Simulation summary

HSE run on Mg2PtPd [No. 65] finished: bulk elastic modulus = 116 GPa
r²SCAN run on MgTlBiCl6 [No. 149], under biaxial strain of +1.2% in the (11-20) plane finished: ε_s = 10.4